Calculated properties

compound; symmetry; system; functional; remark; result
orthorhombic PbVO3Cl; Pnma; (001) surface plane, 7.1-Å-thick slab; DFT (r2SCAN); -; surface energy 0.2 J/m2
titanium digermanide (TiGe2); -; film with its surfaces parallel to the (0001) planes, thickness of about 11 Å, with substitution of the outermost Ti by Ta; HSE12s; -; N(E) within ~0.2 eV of EF 0.568 states/eV per atom
1T-hafnium ditelluride; P-3m1; Cd substitutional on Hf, 1 in every 9 substituted; optPBE-vdW; -; N(E) within ~0.4 eV of EF 0.316 states/eV per atom
cubic ordered Hf0.5Ti0.5F3; Fm-3m; O substitutional on F, 1 in every 24 substituted; DFT (r2SCAN); -; "degree of spin polarisation around EF 99.51 %; net spin magnetisation per cell 7 μ_B"
HfCoAl; P-62m; -; BLYP; doubtful: it includes the strain energy of another functional's geometry; E_f -0.6 eV/atom
monoclinic Ba2Cu2HfS5; C2/m; (010) surface plane, 3.9-Å-thick slab; HISS; -; computed direct band gap 3.276 eV
orthorhombic silver indium sulfide (AgInS2); Pmn21; (100) surface plane, 10.3-Å-thick slab; hybrid DFT (HSE06); -; valence band maximum below the vacuum level 6.2 eV
Zr2MoFe3; R-3m; Y substituting for Zr, 1 in 12; DFT (PBEsol); doubtful: it relaxed to a cell whose proportions differ from the given one's by over 8%; "N(E) within ~0.4 eV of EF 1.001 states/eV per atom; degree of spin polarisation around EF -0.59 %; net spin magnetisation per cell 0.307 μ_B; max. atomic spin moment ms 1.189 μ_B"